Simulation summary

Crystal  System  Theory  Remark  Result
reaction SiCl2N(C(CH3)(NCH3))(CH3)* → Me-amd* + SiCl2* on Ni/Si-terminated NiSi(010) (axes b < a < c)  Me-amd: N,N'-dimethylacetamidinate  harmonic transition-state theory on r2SCAN+rVV10//rev-vdW-DF2  the same calculation in rev-vdW-DF2 missed its lab check on barriers  log₁₀ of the forward rate constant kf (s⁻¹) at 200 °C 8.0; log₁₀ of the forward rate constant kf (s⁻¹) at 300 °C 9.0; log₁₀ of the forward rate constant kf (s⁻¹) at 400 °C 9.6; log10 of the reverse rate constant in s⁻¹ at 300 °C, per site at unit coverages 1.3
splitting of Ni(PF3)4* into Ni(PF3)3* and PF3* on the NiSi2(111) surface with silicon as the outermost layer  -  harmonic transition-state theory on rev-vdW-DF2  this method missed its lab check on barriers; only an estimate, as no saddle converged  log₁₀ of the forward rate constant kf (s⁻¹) at 200 °C -0.7; log₁₀ of the forward rate constant kf (s⁻¹) at 300 °C 1.7; log₁₀ of the forward rate constant kf (s⁻¹) at 400 °C 3.4; log10 of the reverse rate constant in s⁻¹ at 300 °C, per site at unit coverages -0.4; log10 of the reaction probability per incident gas molecule at 300 °C -12.1
the reaction Ta(N(CH3)2)4(NH)* → Ta(N(CH3)2)4N* + H* on N-terminated ε-TaN(10-11)  -  harmonic transition-state theory on r2SCAN+rVV10//rev-vdW-DF2  the same calculation in rev-vdW-DF2 missed its lab check on barriers  log₁₀ of the forward rate constant kf (s⁻¹) at 200 °C 6.3; log₁₀ of the forward rate constant kf (s⁻¹) at 300 °C 7.4; log₁₀ of the forward rate constant kf (s⁻¹) at 400 °C 8.2; log10 of the reverse rate constant in s⁻¹ at 300 °C, per site at unit coverages -1.9
Zn(C2H5)F(ads) → Zn(C2H5)(ads) + F(ads) on the Ir(111) surface  -  harmonic transition-state theory on r2SCAN+rVV10//rev-vdW-DF2  the same calculation in rev-vdW-DF2 missed its lab check on barriers; no saddle was found on the path  log₁₀ of the forward rate constant kf (s⁻¹) at 200 °C 10.2; log₁₀ of the forward rate constant kf (s⁻¹) at 300 °C 10.8; log₁₀ of the forward rate constant kf (s⁻¹) at 400 °C 11.2; log10 of the reaction probability per incident gas molecule at 300 °C 0.0
the reaction CH2OH* → HCHO* + H* on Al-terminated Al3Ti(110)  -  harmonic transition-state theory on optB88-vdW//rev-vdW-DF2  the same calculation in rev-vdW-DF2 missed its lab check on barriers  log₁₀ of the forward rate constant kf (s⁻¹) at 200 °C 7.7; log₁₀ of the forward rate constant kf (s⁻¹) at 300 °C 8.5; log₁₀ of the forward rate constant kf (s⁻¹) at 400 °C 9.1; log10 of the reverse rate constant in s⁻¹ at 300 °C, per site at unit coverages 4.1
splitting of SiHN(CH3)2* into N(CH3)2* and SiH* on the CoSi2(111) surface with silicon as the outermost layer  -  harmonic transition-state theory on optB88-vdW//rev-vdW-DF2  the same calculation in rev-vdW-DF2 missed its lab check on barriers  log₁₀ of the forward rate constant kf (s⁻¹) at 200 °C 7.6; log₁₀ of the forward rate constant kf (s⁻¹) at 300 °C 8.6; log₁₀ of the forward rate constant kf (s⁻¹) at 400 °C 9.3; log10 of the reverse rate constant in s⁻¹ at 300 °C, per site at unit coverages 10.3
CCCH(O)O(ads) → CCCHO(ads) + O(ads) on the Mo(321) surface  -  harmonic transition-state theory on r2SCAN+rVV10//rev-vdW-DF2  the same calculation in rev-vdW-DF2 missed its lab check on barriers  log₁₀ of the forward rate constant kf (s⁻¹) at 200 °C 12.2; log₁₀ of the forward rate constant kf (s⁻¹) at 300 °C 12.4; log₁₀ of the forward rate constant kf (s⁻¹) at 400 °C 12.5; log10 of the reverse rate constant in s⁻¹ at 300 °C, per site at unit coverages -1.0
reaction Rh(Me-amd)* + O* → Rh(CH3NC(CH3)NCH2)* + OH* on Rh(111)  Me-amd: N,N'-dimethylacetamidinate  harmonic transition-state theory on rev-vdW-DF2  this method missed its lab check on barriers  log₁₀(k1/s⁻¹), forward step, per site with θ = 1 for each adsorbed reactant, T = 200 °C 2.5; log₁₀(k1/s⁻¹), forward step, per site with θ = 1 for each adsorbed reactant, T = 300 °C 4.1; log₁₀(k1/s⁻¹), forward step, per site with θ = 1 for each adsorbed reactant, T = 400 °C 5.3; log10 of the reverse rate constant in s⁻¹ at 300 °C, per site at unit coverages 3.3